Simulation summary

Formula & Case & Functional & Remark & Solute segregation energy at the fracture surface, lowest-energy site of both surfaces, relative to a substitutional site in bulk Ru (negative means attraction to the surface) [eV] \\
\hline
F at the (21-31) twin boundary in hcp Ru & one solute atom per 0.93 nm² & r2SCAN & not checked against measurements; the host has moments that may be an artifact & -5.63 \\